Crystal & Symmetry & Theory & Average volume per atom [A^3/atom] \\
\hline
MgSiAs2 & #33 & PET-OMat-S (machine-learned potential) & 24 \\
KGdO2 & #166 & DFT-r2SCAN & 17 \\